DFT results

With r2SCAN, we obtain for an O atom (bonded to 3 In at 2.04 to 2.14 Å) in non-crystalline In-Zn oxide of metal composition In:Zn = 5:1 (defect-free, melt-quenched sample 5) (remark: such values missed their lab check; a learned potential made the glass) a nuclear quadrupole coupling constant C_Q of ¹⁷O of 4.46 MHz and an asymmetry parameter η of the electric field gradient tensor of 0.23.
Calculations on Si-C bond rupture in the SiF3-C2H5 model cluster by HF2⁻(aq), representing a pristine or plasma-processed low-k film (1 M etchant, 3 more waters treated explicitly, associative channel) with ωB97M-V/SMD//B3LYP-D4 (remark: this method missed its lab check) yield a Gibbs free energy of activation ΔG‡ at 25 °C for the greatest climb from the reactants or any previously reached minimum of 110.0 kJ mol⁻¹, a log10 of the Eyring rate constant per bond (s⁻¹) at 25 °C and 1 M etchant of -6.5 and a log_10 of the per-bond second-order Eyring rate constant (M⁻¹ s⁻¹) at 25 °C in the dilute limit of -6.5.
With rev-vdW-DF2 on r²SCAN+rVV10 geometries, we obtain for the reaction Si-H + H2S → Si-SH + H2 of one molecule with one Si-H bond in hydrogenated amorphous silicon carbide (SiC:H) with 42% H (modelled as Si40C44H60) (at one 1.49 Å bond picked for a low transition state, with the attacked Si bonded to 1 H and 3 C, and the leaving H to 1 Si) (remark: barely checked against measurements; the glass is a bond-switching model; probably about 0.2 eV too low, to judge by coupled cluster on molecules) a TS energy (relative to the isolated molecule and bare glass) of 1.41 eV and an activation energy relative to the molecule's lowest-energy state next to the bond of 1.38 eV.
Calculations on Mo on Si's site in NbSi2 in P6222 with RPBE on r²SCAN geometries (remark: not checked against measurements) yield a Mo impurity formation energy, referenced to bulk Mo and bulk Si of 2.34 eV.
With PBE0-D3(BJ)//ωB97X-D3(BJ), we obtain for the oxidative addition NiCl2(g) + H2S(g) → NiH(SH)Cl2(g) (remark: the same calculation in ωB97M-V missed its lab check on transition metals' reaction enthalpies; spin-contaminated; a species has a lower, rearranged form) a ΔHr(T = 298 K) of 164.9 kJ mol⁻¹.
Calculations on substitutional Ni on the Ge site (Ni_Ge) in Ge4SeS3 in P-1 (ordered alloy, Wyckoff position 2i, CN = 3 (S), d_avg = 2.44 Å, Δμ = 0 relative to the pure elements) with r²SCAN+rVV10 with HSE06 band edges (remark: not checked against measurements) yield a formation energy with the Fermi level at midgap of 0.30 eV and a ground-state defect charge for EF − EV = Eg/2 of -1 e.
Calculations on antiparallel (AP) GaSe-type AlS bilayer, stacked AbbA CbbC from bottom to top (site order: bottom to top, uppercase = anion) with optB86b-vdW (remark: not checked against measurements) yield a total energy relative to AbbA BaaB stacking of 1.44 meV per unit cell, an interlayer distance between facing atomic planes of 3.179 Å, a rigid-layer shear mode frequency of 19.7 cm⁻¹ and an interlayer breathing mode frequency in the rigid-layer approximation of 39.4 cm⁻¹.
With r2SCAN, we obtain for Pt migration by the vacancy mechanism in MoC in P-6m2 (on Mo's site, paired with a vacancy of Mo) a q_Bader(Pt) at the transition state of 0.16 e, a Pt magnetic moment at the saddle point of 0 Bohr magnetons, a saddle-point relaxation volume of 1.3 Å3, a d_min(Pt-C) at the TS of 2.22 Å and a d_min(Pt-Mo) at the TS of 2.83 Å.
Calculations on a neutral As atom on Ge's site in chlorine-terminated Ge(110) surface (1.36 nm² slab cell) with r²SCAN+rVV10 (remark: includes the strain of a crowded layer) yield an average distance from the arsenic atom in the uppermost atomic layer to the host atoms bonded to it of 2.52 Å, an average As–host bond length for As in the second atomic layer of 2.47 Å, an average arsenic–host bond distance in the fourth atomic layer of 2.52 Å, a d_avg of the As–host bonds with As in atomic layer 6 of 2.51 Å and an average As bond length to host neighbours in the surface layer, that site's Cl removed of 2.44 Å.
Calculations on substitutional Sn on the Zn site (Sn_Zn) in ZnO (spin magnetic moments of 0 and 1 μB in charge states +2 and +1, respectively) with HISS (remark: from an extrapolated curve; such values missed their lab check) yield an E(q = +1, Req of q = +2) − E(q = +1, Req of q = +1) of 0.49 eV and a SHR in charge state +1, from the geometry of charge state +2 of 11.
Calculations on the reaction SiH2Cl* → SiH2* + Cl* (decomposition of an adsorbed fragment; the group's Cl moves to a surface Ge atom that is three or more bonds from its site, and its Si atom bonds to a surface Ge atom that is two bonds from its site) at the two atoms of one dimer (Ge-SiH2Cl and Ge-Cl) on otherwise clean Ge(001) surface in its 2×1 reconstruction under +1.5% in-plane strain (2.64 nm² slab cell) with transition-state theory on HSE06-D3(BJ)//r²SCAN+rVV10 (remark: r2SCAN+rVV10 missed its lab check on barriers; a state with two lone dangling bonds may have a lower, spin-polarized form; may be too high, as neighbouring dimers tilt alike at a saddle) yield a log k (base 10, s⁻¹), 300 °C of 2.3, a log k (base 10, s⁻¹), 400 °C of 3.7 and a log k (base 10, s⁻¹), 500 °C of 4.8.
With r2SCAN, we obtain for Ta in an interstitial position (Ta_i) in Pd2Si in P-62m a q_Bader(Ta) of 1.32 e, a Ta magnetic moment of 0 Bohr magnetons, a defect relaxation volume of 21.0 Å3, a closest Ta-Pd contact of 2.51 Å and a closest Ta-Si contact of 2.58 Å.
Calculations on ZnO (P63mc) with Br on 1.39% of the O sites (5.9×10²⁰ cm⁻³) (periodic array of neutral dopants, at the undoped r2SCAN lattice, no spin-orbit coupling) with TASK on r²SCAN geometries (remark: not checked against measurements) yield a free-electron-to-donor ratio n/ND of 1.
Calculations on the process H2O + Si(OH)3(OSi(OSiH3)3) → Si(OH)4 + Si(OH)(OSiH3)3 in the aqueous phase (1 M undissociated species in pure water, implicit solvent only) with PBE0-D3(BJ)/SMD//B3LYP-D4 (remark: checked against only a few measurements) yield a reaction Gibbs energy ΔrG at 25 °C of 4.4 kJ mol⁻¹.
Calculations on an O atom (bonded to 3 Ga; 3.89 Å from the defect) at interstitial H (charge +1; as a hydroxyl; nearest metals Ga at 2.4 Å, Ga at 2.5 Å, Ga at 2.8 Å, Ga at 3.0 Å and Ga at 3.1 Å) in glassy Ga2O3 with HSE06 on r²SCAN geometries (remark: such values missed their lab check; a learned potential made the glass; includes a lasting rearrangement of the glass) yield a nuclear quadrupole coupling constant C_Q of ¹⁷O of 6.19 MHz.
With HSE06-D3(BJ)//r²SCAN+rVV10, we obtain for the reaction Si2H6(g) → SiH3* + SiH3* (dissociative adsorption) at the two atoms of one dimer (bare As and bare As) on adsorbate-free AlAs(001)-c(4×4)β (centre dimer within its dimer block, A = 1.28 nm²) (remark: its k-points omit Γ, so the gap may be too wide; other bonds change too) a calculated electronic gap of the thin slab model with its surface states after reaction and before any product desorbs of 1.17 eV.